InSbSe2 (C2/c, #15) by r²SCAN => D(E) averaged from about 0.2 eV below to about 0.2 eV above EF 0.204 states/eV per atom